Computed values

r2SCAN+rVV10 gives C₁₀H₈Br₂N₂Pd (space group C2/c) a ΔE_hull of 240 meV/atom, an E_coh of 4.98 eV per atom and a ρ_calc of 2.66 g/cm3. r2SCAN+U gives LiCuMn₂O₆ (space group Cm) a 3d-projected electron count per Cu site in the occupied bands of 9.1, an occupied Cu 3d band center relative to the valence band maximum of -3.89 eV, a 3d-projected electron count per Mn site in the occupied bands of 4.8, an occupied Mn 3d band center relative to the valence band maximum of -3.69 eV, a 2p-projected electron count per O site in the occupied bands of 4.9 and an occupied O 2p band center relative to the valence band maximum of -2.75 eV. r2SCAN+U gives CaMn(PO₄)₂ (space group C2/m) a 3d-projected electron count per Mn site in the occupied bands of 4.8, an occupied Mn 3d band center relative to the valence band maximum of -4.39 eV, a 3p-projected electron count per P site in the occupied bands of 1.0, an occupied P 3p band center relative to the valence band maximum of -5.15 eV, a 2p-projected electron count per O site in the occupied bands of 5.0 and an occupied O 2p band center relative to the valence band maximum of -2.99 eV. DFT (r2SCAN) gives Ca6Mg2In (space group P-3m1) a bare intraband plasma frequency ħω_p of 3.20 eV, a smallest principal value of unscreened ħω_p of 3.05 eV, a ħω of the lowest plasmon of 9.62 eV, a LSPR quality factor −ε′/ε″ (λ = 633 nm) of 1.3, a fraction of incident sunlight absorbed by an opaque specimen of 29 % and a luminous transmittance of a 10 nm thick film of 52 %. DFT (r2SCAN) gives the 193Ir Mössbauer spectrum of TiRhIrGa (space group F4̄3m) an Ir isomer shift δ (vs. Ir metal) of 0.29 mm/s and a QS(Ir) of 0.00 mm/s. DFT (r2SCAN) gives AgAu₇Ga₃ (space group C2/m) an electric field gradient (EFG) V_zz at silver nuclei of 6.53 ×10²¹ V/m² and an electric field gradient asymmetry η at the silver nucleus of 0.94. DFT (r2SCAN) gives La₅Si₂C₂ (space group Pbam) a product of resistivity and electron mean free path along the least favourable axis of 170 ×10⁻¹⁶ Ω m². DFT (r2SCAN) predicts that Rb₅OsO₆ (space group C2/m) has a m_e* of 3.00 m_e.